Calculations on Be_Mo substitutional defect in amorphous MoN (mean over sites) with r2SCAN meta-GGA (remark: not checked against measurements; a learned potential made the glass; some hops differ from the host atom's; only 1 site gave a value; sites were chosen for an easy hop of the host's atom) yield a binding energy to a neighbouring Mo vacancy (positive if they attract) of 0.86 eV and an activation energy of the vacancy hop relative to Mo's own (barrier difference less binding) of -0.79 eV.
With r2SCAN meta-GGA, we obtain for Mg_Mo substitutional defect in amorphous MoN (mean over sites) (remark: not checked against measurements; a learned potential made the glass; only 1 site gave a value; sites were chosen for an easy hop of the host's atom) a binding energy to a neighbouring Mo vacancy (positive if they attract) of 0.59 eV and an activation energy of the vacancy hop relative to Mo's own (barrier difference less binding) of -1.53 eV.
With r2SCAN meta-GGA, we obtain for Na_Mo substitutional defect in amorphous MoN (mean over sites) (remark: not checked against measurements; a learned potential made the glass; only 2 sites gave a value; sites were chosen for an easy hop of the host's atom) a binding energy to a neighbouring Mo vacancy (positive if they attract) of 0.84 eV.
With r2SCAN meta-GGA, we obtain for Ag_Mo substitutional defect in amorphous Mo2C (mean over sites) (remark: not checked against measurements; a learned potential made the glass; sites were chosen for an easy hop of the host's atom) a binding energy to a neighbouring Mo vacancy (positive if they attract) of 0.42 eV.